First-principles data

r2SCAN meta-GGA run on Ir2NiGa [Fm-3m] finished: unscreened Drude plasma energy = 5.21 eV, position of the lowest plasmon resonance = 20.62 eV, solar absorptivity of the opaque material = 42 %, daylight transmission at 10 nm thickness = 16 %, average interband ε₂ between 800 and 2500 nm = 18
r2SCAN+rVV10 run on 2H-TaTe2 finished: shortest Ta–Te distance = 2.80 Å